Computed values

Calculations on dissociative electron attachment to gas-phase RuO<sub>3</sub> yielding RuO<sub>2</sub>⁻ + O with PBE0-D3(BJ)//ωB97X-D3(BJ) (remark: not checked against measurements) yield a thermochemical reaction threshold ΔE(0 K) of 1.89 eV. With PBE0-D3(BJ)//ωB97X-D3(BJ), we obtain for the gas-phase ion-pair formation e⁻ + SiCl3(OSiMe3) → SiCl2(OSiMe3)⁺ + Cl⁻ + e⁻ (remark: not checked against measurements) a thermochemical reaction threshold ΔE(0 K) of 8.22 eV. Calculations on ion-pair production in the gas phase (e + CaI<sub>2</sub> → CaI⁺ + I⁻ + e) with r2SCAN-D4//ωB97X-D3(BJ) (remark: not checked against measurements) yield a thermochemical reaction threshold ΔE(0 K) of 6.60 eV. Calculations on the gas-phase dissociative electron attachment e⁻ + BMe2(SiCl3) → BMe(SiCl3) + CH3⁻ with B2GP-PLYP-D3(BJ)//ωB97X-D3(BJ) (remark: not checked against measurements) yield a thermochemical reaction threshold ΔE(0 K) of 4.33 eV. Calculations on the gas-phase ion-pair formation e⁻ + AlMe2(OiPr) → AlMe(OiPr)⁺ + CH3⁻ + e⁻ with B2GP-PLYP-D3(BJ)//ωB97X-D3(BJ) (remark: not checked against measurements) yield a thermochemical reaction threshold ΔE(0 K) of 9.70 eV. With ωB97M-V//ωB97X-D3(BJ), we obtain for electron-impact ion-pair formation from gas-phase In(SH)<sub>3</sub> yielding In(SH)<sub>2</sub>⁺ and SH⁻ (remark: not checked against measurements) a thermochemical reaction threshold ΔE(0 K) of 7.96 eV. Calculations on the gas-phase dissociative ionization e⁻ + ReCl → Re⁺ + Cl + 2 e⁻ with B2GP-PLYP-D3(BJ)//ωB97X-D3(BJ) (remark: not checked against measurements; includes a large, rough spin-orbit shift; a ground state's spin is unsure) yield a thermochemical reaction threshold ΔE(0 K) of 11.17 eV. With PBE0-D3(BJ)//ωB97X-D3(BJ), we obtain for the gas-phase dissociative electron attachment e⁻ + SiClI2 → SiI2 + Cl⁻ (remark: not checked against measurements) a thermochemical reaction threshold ΔE(0 K) of -0.43 eV.